With GGA-PBE, we obtain for AlNbO4 (#115) (at p = 8 GPa) (remark: doubtful) a m_e* of 0.73 mₑ.
With PET-OMAD-S (machine-learned potential), we obtain for Cs4HgCdTe2 (#166) (biaxially strained by +2% in the (0001) plane) a V/N of 43.9 A^3/atom.
With GGA-PBEsol, we obtain for Al2PAs (P3m1) a theoretical direct band gap of 1.789 eV.
Calculations on B2 RuAl (Pm-3m) with GGA-PBE (remark: without LO-TO splitting) yield a highest phonon wavenumber at q = 0 (without LO–TO splitting) of 308 1/cm.
With WC, we obtain for Pt (Fm-3m) an electronic DOS in a window of about ±0.2 eV centered on the Fermi energy of 1.790 states/eV per atom and an average electron speed at the Fermi level of 4.306 10⁵ m/s.
With PET-OMAD-S (machine-learned potential), we obtain for β-Ge3N4 (#176) (biaxially strained by +1% in the (0001) plane) a V/N of 12.6 A^3/atom.
With PET-OMat-S (machine-learned potential), we obtain for zinc-blende SiSn (uniaxial strain ε = -1% along [111]) a strain energy E_s of 0.982 meV per atom and a uniaxial stress (tension positive) of -1.086 GPa.
With GGA-PBEsol, we obtain for NaSbTe2 (#123) a formation energy per atom of -0.34 eV/atom.